Computed values

## SiMe3(OEt) adsorbed on diamond(100)-(2×1), with one H on each dimer atom, molecularly adsorbed at 0.99 per nm²
r2SCAN+rVV10 results
total Bader charge summed over the adsorbate atoms, net of nuclear charge: -0.01 e
change in vacuum level on adsorption: -0.22 eV

## bulk crystalline InF$_{3}$ in R-3c, etch reaction InF3(s) + 2 HNMe2(g) → InF(NMe2)2(g) + 2 HF(g)
RPBE//r2SCAN+rVV10 results
remark: only r2SCAN+rVV10 has a lab check's verdict
overall reaction energy per removed atom: 3.08 eV

## gaseous ReF6, name: rhenium hexafluoride
ωB97X-D3(BJ) results
minimum Re–F distance between central atom and ligand: 1.825 Å
longest center-to-ligand Re–F distance: 1.845 Å
smallest F–Re–F valence angle: 88 degrees
max. bond angle F-Re-F: 180 degrees

## Si-O bond cleavage in SiH$_{3}$-OH by HF$_{2}$⁻ in aqueous solution, 3 extra explicit H2O, [etchant] = 1 M, associative alternative to the lowest pathway found
r2SCAN-D4/SMD//B3LYP-D4 results
remark: this method missed its lab check; rough, as a constrained structure stands in for a saddle
free energy of activation ΔG$_{act}$ (25 °C, max. rise from reactants or any prior minimum): 68.5 kJ mol⁻¹